Simulation summary

Compound  System  Theory  Remark  Smallest bonded Rh–Rh distance [Å]  Longest Rh–Rh bond [Å]  Interatomic distance of the Rh-O bond (substrate to adsorbate) [Å]
bare Rh(111)  surface Rh atom (bonded to 9 Rh, and to O of the adsorbate; 0.1 Å above the adsorbate-free surface's top heavy atom; one of 2 alike) beside the adsorbed product of the step MoO2Cl2 → MoO2Cl* + Cl*, coverage 1.01 per nm²  r2SCAN+rVV10  the product may have lower forms  2.65  2.79  2.10